compound & space group & system & method & remark & magnetization M [μ_B/atom] \\
\hline
Mn2Cu3 & No. 139 & uniaxial strain ε = +0.5% along [100] & PBEsol & - & 1.47 \\
Li3SbNi2O6 & C2/m & C2/m order with 56% unlike pairs & SCAN & - & 0.33 \\
VNb2TaO8 & No. 35 & (001) in-plane biaxial strain of -1.5%, no out-of-plane cell relaxation & r2SCAN & - & 0.33 \\
Sr2CuTeO6 & I4/m & - & LDA & - & 0.10 \\
VFe3P4O16 & No. 6 & - & PBE+U & - & 0.12 \\
Cr3Si & Fm-3m & +3% biaxial strain in the (110) plane, other dimensions held & MS2 & doubtful & 0.50 \\
Mg3FeSi2O8 & Pmc21 & - & RPBE & - & 0.29 \\
trinickel tellurate & No. 146 & - & PBE+U & - & 0.20 \\
Mn2NiZn & P4/mmm & +2% uniaxial strain along [100], other dimensions held & PBEsol & - & 1.91 \\
TiCu3O4 & P2/m & at 1.5 GPa & SCAN & - & 0.12 \\
CrC & I4/mmm & on the lattice of CrN & PBE & - & 0.00 \\
Cu2Co2AsSb & No. 99 & uniaxial strain ε = +1.5% along [110] & PBEsol & - & 0.02 \\